Calculated properties

ZnAl4GeN6 (Cm), neutral Al vacancy (site 1 of 2), 36-atom cell, from the pure elements
functional: DFT (r2SCAN)
formation energy E_f: 9.11 eV

ScAu2Zn2Ga (P-3m1)
functional: DFT (r2SCAN)
cell volume per atom: 16.9 Å³ per atom

CoS2O6F2 (P-3), free-standing 2D crystal, 1 monolayer
functional: LDA+U
maximum local spin moment: 2.655 μB

Sc2CrIr5B2 (P4/mbm)
functional: DFT (r2SCAN)
electronic DOS in a window of about ±0.4 eV centered on the Fermi energy: 0.343 states/eV per atom
spin polarisation near the Fermi level: 65.29 %
maximum local spin moment: 2.812 μB

AgBSe2, (110)-oriented film, slab thickness of about 8 Å, surface indexed in the ordered cell
functional: DFT (r2SCAN)
E_vac − E_VBM: 5.54 eV

WPd4Au(110) slab (Pmmm), t_film = 9.1 Å
functional: MS-PBEl
remark: doubtful: it includes the strain energy of another functional's geometry
surface energy σ: 1.58 J m-2

Mg2HfIn (P4/mmm), neutral interstitial indium, simulation box of 32 atoms
functional: DFT-PBEsol
electronic DOS in a window of about ±0.4 eV centered on the Fermi energy: 0.392 states/eV per atom

Ag2CuAl2 (Imm2), neutral copper on the silver site (next to 6 Ag, 2 Al and 4 Cu), 35-atom supercell, elemental reference states
functional: DFT-PBEsol
formation energy E_f: 0.20 eV